Calculated properties

HgCdS2 (space group #33), -1.5% biaxial strain parallel to (001) / DD-r2SCANH+SOC / computed smallest direct gap 1.504 eV
MgAsP (space group #21), sheared by +0.75% between the [001] and [010] axes / DFT (r2SCAN) / computed smallest direct gap 1.369 eV
Hg2Cs2Br2I3Cl (space group #6), +0.8% uniaxial deformation along [001] / RS-DDH / computed smallest direct gap 4.098 eV
SnGe5SeTe5 (space group #8) / DFT (r2SCAN) / computed smallest direct gap 0.670 eV
C3H12GaN (space group R3m) / HSE06+D3 / computed smallest direct gap 6.998 eV
WLiAgO4 (space group #82), at the lattice parameters of NaLiWO4 / evGW0@r2SCAN / computed smallest direct gap 5.782 eV
RhNaCs2F6 (space group #225) / DFT (PBEsol) / computed smallest direct gap 1.849 eV
Si13C (space group #44) / DFT (r2SCAN) (remark: doubtful: the gap is so narrow that the bands may be crossed or inverted) / computed smallest direct gap 0.051 eV
GaYSc6N8 (space group #5) / hybrid DFT (HSE06) / computed smallest direct gap 1.349 eV
WGeO4 (space group Pnna), +2% biaxial strain in the (001) plane / hybrid DFT (HSE06) / computed smallest direct gap 2.186 eV
K2UO4 (space group I4/mmm), +3% biaxial strain in the (100) plane, other dimensions held / optB86b-vdW / computed smallest direct gap 2.061 eV
Pb2GeCl6 (space group #12), at the lattice parameters of Pb2GeBr6 / hybrid DFT (HSE06) / computed smallest direct gap 3.829 eV / hole mass (harmonic mean over directions) 1.821 m_e